Computed values

1. Q³ α-cristobalite SiO2(101) surface (4.9 SiOH nm⁻²), band of the bend of CH bonded to two C and Ru (mixed with the C-C stretch of CH bonded to two C and Ru; the 3rd highest in wavenumber of 5 such; 2 modes per cell) at the reacting site after the step O-H* + RuCp2 → O-Ru(C5H5)* + CpH, 1.6 nm² cell: r2SCAN+rVV10 (remark: such values missed their lab check in r2SCAN+rVV10; the product may have lower forms) harmonic wavenumber (intensity-weighted mean) 1056 cm-1
2. HfO2 (Pca21), C–H complex (C_O–H_i), charge -1, at a 4-fold site of O, C1 symmetry, local vibrational mode: the highest of 3, mainly a stretch of C-H: HSE06 at r2SCAN's lattice harmonic wavenumber 2999 cm-1
3. Si-I, N–O complex (N_i–O_i), charge -1, Cs symmetry, local vibrational mode: the 3rd highest of 5, mainly a stretch of Si-N: RPBE at r2SCAN's lattice harmonic wavenumber (64-site cell, one k-point) 762 cm-1
4. β-Si3N4(0001) with 6.0 NH2/nm² and 6.0 NH/nm², band of the antisymmetric N-H stretch of hydrogen-bonded NH2 bonded to Si (one mode per cell) at the reacting site after the step N-H* + HfCp(NMe2)3 → N-Hf(C5H5)(NMe2)2* + HNMe2, 1.5 nm² cell: r2SCAN+rVV10 (remark: such values missed their lab check in r2SCAN+rVV10; the product may have lower forms) harmonic wavenumber 3560 cm-1, harmonic wavenumber with D in place of H 2620 cm-1